Formula & Space group & System & Theory & Remark & Result \\
\hline
p(2×2)-O/Ir(111) (0.25 ML, fcc hollow) & - & Cl atom (in Cl5W; bonded to W; Cl-W 2.25 Å; one of 2 alike) of reacted WCl6 (split into Cl5W (on Ir and O) and Cl (on Ir)), at a coverage of 0.98/nm² & PBEsol ΔSCF on r2SCAN+rVV10 geometries & not checked against measurements; other products may be lower & Cl 2p3/2 binding energy plus the adsorbate-free surface's work function minus the 2p3/2 binding energy of Cl bonded to W in gaseous WCl6 -1.82 eV \\
Cu(111) surface & - & - & r2SCAN+rVV10 & - & ε_d − E_F of surface-layer Cu -2.63 eV \\
amorphous In-Ga-Zn-O (In:Ga:Zn = 3:1:2) & - & In atom (bonded to 6 O at 2.13 to 2.28 Å), pristine, quenched model 7 & r2SCAN with semicore states & such values missed their lab check, which had only other elements; a learned potential made the glass & nuclear quadrupole interaction constant C_Q(¹¹⁵In) 79 MHz \\
a-InGaZnO4 at a low density of 5.53 g/cm³ & - & O atom (bonded to 1 In and 2 Ga; 2.73 Å from the defect) at an O vacancy holding two H (charge +2; as one H on metal and a hydroxyl; the missing O was bonded to 2 In and 2 Zn; nearest metals In at 1.9 Å, In at 2.1 Å, Zn at 2.4 Å, Zn at 3.1 Å and Ga at 3.6 Å) & LAK on r2SCAN geometries & such values missed their lab check; a learned potential made the glass & NQCC C_Q for ¹⁷O 5.25 MHz \\
amorphous In-Ga-Zn-O (In:Ga:Zn = 1:1:2) & - & O atom (bonded to 1 In and 3 Zn; 2.98 Å from the defect) at an O vacancy (charge 0; the missing O was bonded to 2 Ga and 1 Zn; nearest metals Ga at 1.4 Å, Ga at 1.4 Å, Zn at 2.1 Å, In at 3.1 Å and Zn at 3.2 Å) & HSE06 on r2SCAN geometries & such values missed their lab check; a learned potential made the glass & NQCC C_Q for ¹⁷O 2.74 MHz \\
unsupported 5-cation-layer HfO2 (111) slab cleaved from the monoclinic P21/c phase & - & lateral cell dimensions optimized, as-cut areas used, no adsorbates & r2SCAN+rVV10 & not checked against measurements; the k-mesh can miss a band edge & electron affinity (EA) based on the bulk conduction band edge, averaged over the top and bottom surfaces 2.79 eV \\
aqueous-phase scission of the germanium–silicon bond in GeH(SiH3)2-SiH3 (a molecular model for SiGe) by the OH⁻ ion & - & 3 additional explicit water molecules, 1 M etchant, direct pathway without adduct formation & LC-ωPBE-D3(BJ)/SMD//B3LYP-D4 & this method missed its lab check; no saddle was found, so a constrained structure stands in for it & Gibbs free energy of the first transition state (Ge-O bond formation and Ge-Si bond cleavage) relative to the separated reactants at 25 °C 141.2 kJ/mol \\
gas-phase dissociative ionization e⁻ + Zr(NMe2)2(OH) → Zr(NMe2)(OH)⁺ + NMe2 + 2 e⁻ & - & - & B2GP-PLYP-D3(BJ)//ωB97X-D3(BJ) & not checked against measurements & 0 K thermochemical limit for the reaction 9.66 eV \\
the reaction 5 MoO2Br2(g) + 18 SiHCl3(g) + 18 H2(g) → Mo5Si3(s) + 5 SiBr2(g) + 10 SiO(g) + 54 HCl(g) & - & - & optB88-vdW//rev-vdW-DF2 & this method missed its lab check, putting depositions too far uphill & electronic energy change of the reaction, ΔE 57.72 eV; reaction free energy at 200 °C with each gas at 1 bar 37.20 eV; reaction free energy at 300 °C with each gas at 1 bar 33.09 eV; reaction free energy at 400 °C with each gas at 1 bar 29.02 eV \\
PbS & Fm-3m & coherent twin boundary through the anions on (111) & r2SCAN & not checked against measurements & planar fault energy 150 mJ/m² \\
aluminium arsenide & - & germanium incorporated on the arsenic sublattice, 1×10²⁰ cm⁻³ of defects in the -1 charge state, neglecting phonon-carrier scattering & r2SCAN + T-matrix and Boltzmann transport & this method missed its lab check on dopants that give free carriers; the defect's scattering is probably a little low; the change in the bonds probably reaches beyond the atoms calculated & κ_lat at room temperature with boundary scattering (L = 20 nm) 8.77 W m⁻¹ K⁻¹; κ_lat at room temperature with boundary scattering (L = 100 nm) 23.8 W m⁻¹ K⁻¹; κ_lat at room temperature with boundary scattering (L = 1000 nm) 56.2 W m⁻¹ K⁻¹ \\
gas-phase ion-pair formation e⁻ + tBuCOOH → (CH3)2CC(O)OH⁺ (rearranged) + CH3⁻ + e⁻ & - & parent molecule: pivalic acid & B2GP-PLYP-D3(BJ)//ωB97X-D3(BJ) & not checked against measurements & 0 K thermochemical limit for the reaction 10.38 eV \\
gas-phase reaction CH3NC(CH3)NCO → CH3NCCH2 + NHCO & - & - & CCSD(T)//PBE0-D3(BJ) & not checked against measurements & enthalpy of reaction at 298 K 122.4 kJ/mol \\
In5 cluster adsorbed on clean MgO(100) & - & unreacted on the surface & PBEsol & the same calculation in r2SCAN+rVV10 missed its lab check & energy of the heaped or upright form less the flat-lying form 0.01 eV \\
gaseous S(OEt) & - & name: ethoxosulfur & ωB97M-V//ωB97X-D3(BJ) & not checked against measurements & ionization energy (adiabatic) 8.66 eV \\
h-boron nitride & - & pair made of a hydrogen interstitial and a boron-site vacancy, at the measured lattice, charge -1, spin 1/2, about C2v symmetry, nucleus: N with 1 H at 1.02 Å and 2 B at 1.40 Å, 2.7 Å from the atom with the most spin & r2SCAN on HSE06 geometries & in a test radical the isotropic part was over 25% off the all-electron value & isotropic part of the nitrogen-14 hyperfine tensor -5.43 MHz; axial part b of the ¹⁴N hyperfine interaction (A∥ = a_iso + 2b) 0.29 MHz \\
the reaction SiFI* → SiI* + F* on Si-terminated C54-TiSi2(111) & - & - & rev-vdW-DF2 & this method missed its lab check & barrier height from the adsorbed reactant to the transition state 0.80 eV \\
amorphous TiO2 with 4.1 OH per nm² & - & reaction O-[C3H9Si]* + Ti(NMe2)4 → O-Ti(NMe2)3* + [C3H9Si]NMe2 (Ti(NMe2)4 = tetrakis(dimethylamido)titanium) at a full inhibitor layer of (dimethylamino)trimethylsilane (bound by SiMe3(NMe2) + H* → SiC3H9* + C2H7N; 3.4 per nm²), less one molecule per cell,, 1.46 nm² cell & r2SCAN+rVV10 & not checked against measurements; one patch of a glass that a learned potential made & transition-state energy referenced to the reactants at infinite separation 1.22 eV; activation energy E_a referenced to the adsorbed state 2.11 eV; energy of the adsorbed products relative to the separated reactants -0.65 eV; overall energy change of reaction from isolated reactants to isolated products -0.40 eV \\
hydrogenated a-SiCN containing 39 atom % H (Si36N22C28H54 supercell) & - & reaction Si-C + CH3OH → Si-OCH3 + H-C of one molecule with one Si-C bond, representative scissile bond of 1.9 Å, attacked Si center bearing 1 N and 3 C, departing C bearing 1 H and 3 Si, angled 104°, 110° and 121° from that bond & r2SCAN+rVV10 & this method missed its lab check on reaction energies; the glass is a bond-switching model & ΔE_r with respect to the isolated gas molecule and the empty glass host (exothermic if < 0) 1.59 eV \\
the gas-phase reaction ZrF4(OH2) → ZrF4 + H2O & - & - & a collision-limit estimate on ωB97M(2)//PBE0-D3(BJ) & not checked against measurements & upper-bound log10 k(p→∞) at 200 °C, with k in s⁻¹ 8.6; upper-bound log10 k(p→∞) at 300 °C, with k in s⁻¹ 9.8; upper-bound log10 k(p→∞) at 400 °C, with k in s⁻¹ 10.7 \\
elemental silicon & - & aluminum interstitial, M_tot = 1 μ_B at q = +2, M_tot = 0 μ_B at q = +1 & HSE06 & such barriers missed their lab check, and real ones can be far lower & classical h⁺ capture barrier (CCD curve crossing, q_initial = +1) 0.69 eV; ΔE_b for h⁺ capture (Marcus), initial charge state +1 0.83 eV \\
bare Ge(100), with buckled dimers (p(2×2)) & - & reacted SiHCl3 (split into Cl2HSi (on Ge) and Cl (on Ge)), coverage 0.78 per nm² & r2SCAN on r2SCAN+rVV10 geometries & other products may be lower & change in vacuum level on adsorption (after minus before) 0.29 eV \\
Ga2O3 with an amorphous structure & - & Ga atom (neighbours O at 1.90, 1.92, 1.95 and 2.02 Å; nearest metal Ga at 2.69 Å; 1.82 Å from the defect) with the most spin in its sphere at an O vacancy holding one H (charge 0; as H on metal; the missing O was bonded to 3 Ga; nearest metals Ga at 1.8 Å, Ga at 2.0 Å, Ga at 2.1 Å, Ga at 3.2 Å and Ga at 3.4 Å) & LAK on r2SCAN geometries & a learned potential made the glass; this form is never the stable one in HSE06 & s-channel spin population in the atom's projector augmented-wave sphere 0.106 electrons; p-orbital spin population in the atom's PAW sphere 0.097 electrons; d-projected spin population within the atomic PAW sphere 0.010 electrons \\
the reaction CH2CH(CH2)O* → CH2CH(CH)O* + H* on Rh(211) & - & - & harmonic transition-state theory on RPBE//rev-vdW-DF2 & - & 200 °C forward rate constant, log10(k/s⁻¹) 6.7; 300 °C forward rate constant, log10(k/s⁻¹) 7.8; 400 °C forward rate constant, log10(k/s⁻¹) 8.6; base-10 logarithm of the per-site reverse rate constant in s⁻¹ at 300 °C and unit coverages 6.9 \\